Simulation summary

| Formula | Space group | Functional | Result |
|---|---|---|---|
| Cd1 Na2 S2 | P3m1 | PBEsol | elastic constant C13 20.20 GPa; elastic constant C33 38.05 GPa; elastic constant C44 17.37 GPa; Poisson's ratio (Hill average) 0.295; longitudinal speed of sound in a polycrystal 4.047 km/s; transverse speed of sound in a polycrystal 2.180 km/s |
| S3 Te1 V1 Zr1 | P3m1 | r2SCAN+D3(BJ) | elastic constant C13 7.68 GPa; elastic constant C33 37.19 GPa; elastic constant C44 4.70 GPa; largest spin moment on one atom 1.443 μB; Poisson's ratio (Hill average) 0.326 |
| Cs1 O6 Sb1 Te1 | P312 | PBEsol | elastic constant C13 17.24 GPa; elastic constant C33 50.25 GPa; elastic constant C44 12.07 GPa; Poisson's ratio (Hill average) 0.302; longitudinal speed of sound in a polycrystal 4.157 km/s; transverse speed of sound in a polycrystal 2.213 km/s |
| Ba1 La1 Te2 | R-3m | HSE06 | elastic constant C13 34.15 GPa; elastic constant C33 63.97 GPa; elastic constant C44 37.01 GPa; Poisson's ratio (Hill average) 0.270; longitudinal speed of sound in a polycrystal 3.572 km/s; transverse speed of sound in a polycrystal 2.006 km/s |
| Cu1 Ni1 Y1 Zn1 | R3m | PBEsol | elastic constant C13 56.51 GPa; elastic constant C33 115.8 GPa; elastic constant C44 31.49 GPa; Drude plasma energy (mean over directions) 5.481 eV; Drude plasma energy (in the basal plane) 6.156 eV; Drude plasma energy (along c) 3.788 eV |
| Au1 Ni2 Pb1 | P4/mmm | PBEsol | elastic constant C13 138.9 GPa; elastic constant C33 178.2 GPa; elastic constant C44 67.76 GPa; Poisson's ratio (Hill average) 0.378; longitudinal speed of sound in a polycrystal 3.783 km/s; transverse speed of sound in a polycrystal 1.677 km/s |
| Ga3Al4P3As4 | R3m | PBEsol | elastic constant C13 39.10 GPa; elastic constant C33 153.4 GPa; elastic constant C44 38.49 GPa; Poisson's ratio (Hill average) 0.260; Vickers hardness (empirical estimate) 6.648 GPa; longitudinal speed of sound in a polycrystal 5.916 km/s |
| Al2 Au1 Ni1 | P3m1 | PBEsol | elastic constant C13 100.5 GPa; elastic constant C33 237.1 GPa; elastic constant C44 46.13 GPa; Drude plasma energy (mean over directions) 6.317 eV; Drude plasma energy (in the basal plane) 6.125 eV; Drude plasma energy (along c) 6.683 eV |
| Al1 Ir2 Zn1 | P4/mmm | PBEsol | elastic constant C13 180.6 GPa; elastic constant C33 358.9 GPa; elastic constant C44 139.0 GPa; Poisson's ratio (Hill average) 0.290; longitudinal speed of sound in a polycrystal 5.197 km/s; transverse speed of sound in a polycrystal 2.827 km/s |
| Sc2O2S | P-3m1 | PBEsol | elastic constant C13 97.53 GPa; elastic constant C33 245.2 GPa; elastic constant C44 94.92 GPa; Poisson's ratio (Hill average) 0.277; longitudinal speed of sound in a polycrystal 8.099 km/s; transverse speed of sound in a polycrystal 4.497 km/s |
| C1 N4 Ti2 | P-3m1 | PBEsol | elastic constant C13 134.8 GPa; elastic constant C33 382.3 GPa; elastic constant C44 12.82 GPa; Poisson's ratio (Hill average) 0.428; longitudinal speed of sound in a polycrystal 7.679 km/s; transverse speed of sound in a polycrystal 2.726 km/s |
| As1 In5 P4 | I-4m2 | PBEsol | elastic constant C13 50.97 GPa; elastic constant C33 91.02 GPa; elastic constant C44 41.18 GPa; Poisson's ratio (Hill average) 0.292; Vickers hardness (empirical estimate) 4.687 GPa; longitudinal speed of sound in a polycrystal 4.623 km/s |
| InScAl3N5 | R3m | PBEsol | elastic constant C13 91.74 GPa; elastic constant C33 355.8 GPa; elastic constant C44 39.36 GPa; Poisson's ratio (Hill average) 0.330; longitudinal speed of sound in a polycrystal 7.785 km/s; transverse speed of sound in a polycrystal 3.924 km/s |
| Cd3 Hg2 S7 Zn2 | R3m | PBEsol | elastic constant C13 46.50 GPa; elastic constant C33 112.1 GPa; elastic constant C44 16.95 GPa; Poisson's ratio (Hill average) 0.362; longitudinal speed of sound in a polycrystal 4.019 km/s; transverse speed of sound in a polycrystal 1.869 km/s |
| Sc2InYN4 | P4mm | PBEsol | elastic constant C13 117.0 GPa; elastic constant C33 278.4 GPa; elastic constant C44 126.3 GPa; Poisson's ratio (Hill average) 0.230; longitudinal speed of sound in a polycrystal 7.630 km/s; transverse speed of sound in a polycrystal 4.518 km/s |
| BeMg3Te4 | I-42m | PBEsol | elastic constant C13 34.44 GPa; elastic constant C33 54.00 GPa; elastic constant C44 20.79 GPa; Poisson's ratio (Hill average) 0.332; longitudinal speed of sound in a polycrystal 3.901 km/s; transverse speed of sound in a polycrystal 1.958 km/s |